Formula; Space group; System; Method; Remark; Energy of substitution [eV]
monoclinic Sr2N2I; C2/c, No. 15; phosphorus replacing nitrogen, 1-in-12 replacement; DFT-PBEsol; -; 0.37
monoclinic Ag2HgGeS3Te; Cm, No. 8; chlorine replacing tellurium, 1-in-4 replacement; r2SCAN+D3(BJ); doubtful: it includes the strain energy of another functional's geometry; -0.16
tetragonal BaPtGe3; I4mm, No. 107; palladium replacing platinum, 1-in-5 replacement; DFT-PBEsol; -; 0.32
chalcopyrite zinc silicon phosphide; I-42d, No. 122; platinum replacing silicon, 1-in-10 replacement; PET-OMat-S (machine-learned potential); -; 1.54